Calculated properties

| Formula | Space group | Case | Theory | Result | experiment |
|---|---|---|---|---|---|
| NaTaI6 | C2/m | - | HSE06+D3 | computed direct band gap 1.847 eV | - |
| C6F4Cl2 | P2_1/c | - | TASK | computed direct band gap 4.763 eV | - |
| Ga2Al3P5 | Cm | +0.75% uniaxial strain along [100] | rSCAN | computed direct band gap 2.362 eV | - |
| CBr3F | Pnma | - | r2SCAN+D3(BJ) | computed direct band gap 3.619 eV | - |
| Na4CuCl5 | R3m | - | vdW-DF-C09 | computed direct band gap 1.525 eV | - |
| ordered Mg0.5Cd0.5Te | Amm2 | [010] axis strained by +3%, remaining dimensions unchanged | revM11 | computed direct band gap 6.166 eV; median energy of optical transitions 9.727 eV | - |
| BaIn2B2O7 | Cmcm | in the unit cell of BaGa2B2O7 | HSEsol | computed direct band gap 4.657 eV | - |
| Ca2AlNS2 | Cmc21 | - | r2SCAN | computed direct band gap 3.565 eV | - |
| Sr3ZnTaNbO9 | P3m1 | - | HSE06 | computed direct band gap 4.916 eV | - |
| kawazulite (Bi2Te2Se) | - | ε_[11-20] = +3%, uniaxial | PBE0 | computed direct band gap 0.983 eV | unstrained Bi2Te2Se (R-3m): band gap = 0.3 eV |
| Ac2HfN2S2 | I4/mmm | [001] axis strained by +3%, remaining dimensions unchanged | HSE06 | computed direct band gap 2.067 eV; hole eff. mass (directional harmonic avg.) 0.378 m₀; ΔE vs. the undeformed cell 7.470 meV atom⁻¹; applied uniaxial stress (σ > 0 for tension) 3.735 GPa | - |
| ordered Cd0.75Zn0.25S0.5Te0.5 | R3m | +0.5% (0001) biaxial strain | r2SCAN | computed direct band gap 0.559 eV | - |